First-principles data

An O atom (bonded to 2 Ga and 1 Zn; 2.10 Å from the defect) at interstitial H (charge +1; as a hydroxyl; nearest metals Zn at 2.4 Å, Ga at 2.4 Å, Zn at 2.4 Å, Ga at 2.6 Å and Zn at 3.0 Å) in a-GaZnO (Ga:Zn = 1:1) was studied in DFT (r2SCAN) (remark: such values missed their lab check; a learned potential made the glass), where its ¹⁷O quadrupole coupling constant (C_Q) equals 4.28 MHz and its η (EFG) equals 0.18.

Within LAK on r2SCAN geometries, an O atom (bonded to 2 In and 2 Ga; 3.03 Å from the defect) at interstitial H (charge -1; as a hydroxyl; nearest metals Ga at 2.3 Å, Ga at 2.3 Å, Ga at 2.7 Å, In at 2.8 Å and In at 2.9 Å) in non-crystalline In–Ga–Zn oxide with [In]:[Ga]:[Zn] = 2:3:1 (remark: such values missed their lab check; a learned potential made the glass; metals trap two of the electrons, and in HSE06 such forms are almost never as stable as charge +1) is found to have a ¹⁷O quadrupole coupling constant (C_Q) of -1.76 MHz.

An O atom (bonded to 1 In and 2 Ga; 1.93 Å from the defect) at interstitial H (charge +1; as a hydroxyl; nearest metals Ga at 2.4 Å, In at 2.6 Å, Ga at 2.7 Å, Ga at 2.7 Å and In at 3.2 Å) in non-crystalline In–Ga–Zn oxide with [In]:[Ga]:[Zn] = 3:2:1 was studied in DFT (r2SCAN) (remark: such values missed their lab check; a learned potential made the glass), where its ¹⁷O quadrupole coupling constant (C_Q) equals 5.54 MHz and its η (EFG) equals 0.21.